Calculated properties

Compound & Space group & Case & Functional & Theoretical energy gap [eV] & measured \\
\hline
Ra2SrTeF4 & P4/mmm, tetragonal & - & r²SCANh & 3.30 & - \\
Na2Mn3O4 & C2/m & - & r²SCAN+rVV10 & 1.28 & - \\
KNaHf2O5 & Cmcm & - & r²SCANh & 5.90 & - \\
double perovskite barium manganese tungstate & - & - & r²SCANh & 2.76 & - \\
Li2MgO2 & P2_1/c, monoclinic & - & r²SCAN & 4.89 & - \\
Ba3Si2B6O16 & P-1, triclinic & - & DD-r²SCANH with spin-orbit coupling & 9.00 & - \\
Ca4Ni7In6 & Im-3m & - & r²SCAN & 0.00 & - \\
CrMnB8 & P2/m, monoclinic & - & r²SCAN & 0.00 & - \\
beryllium fluoride & I-43m, cubic & - & HSE06 & 10.27 & - \\
RbCuZnF6 & Imma & - & r²SCAN & 0.85 & - \\
Tl3YI6 & R3, rhombohedral & - & HSE06 & 3.60 & - \\
MgPSe3 & R-3, rhombohedral & - & HSE06 & 3.01 & - \\
tetragonal calcium tungsten oxide & - & - & HSE06 & 5.68 & - \\
NaBeAs & P4/nmm, tetragonal & - & r²SCAN+rVV10 & 1.76 & - \\
Zr3Ti2Sn3C & P6_3/mcm, hexagonal & - & PBEsol & 0.00 & - \\
Pa2O4S & R-3m & - & HSE06 & 3.53 & - \\
LiBaP7 & P2_13, cubic & - & r²SCANh & 3.03 & - \\
SrRh & Pm-3m, cubic & - & PBE & 0.00 & - \\
wurtzite magnesium telluride & - & start: r²SCAN & GW (G0W0@r²SCAN) & 4.14 & band gap 3.49 eV (β, wurtzite, direct) \\
BiXeBr3 & Cmc2_1, orthorhombic & - & HSE06 & 2.50 & - \\
LiBPO4F & P2_1, monoclinic & - & r²SCAN & 7.30 & - \\
Fe3P4Se2 & P2_1/c, monoclinic & - & r²SCAN & 1.04 & - \\
BaFePdAs2 & I4/mmm, tetragonal & - & r²SCAN & 0.00 & - \\
Ga5Al4As5Te6 & C2, monoclinic & - & r²SCAN & 1.43 & - \\